Computed values

Task: estimate the r²SCAN result for rhombohedral CdGaPS (space group R3m, No. 160).
Answer: rms thermal displacement of S atoms parallel to c at 298 K 0.089 angstrom and root-mean-square displacement of sulfur perpendicular to the c axis at 298 K 0.109 angstrom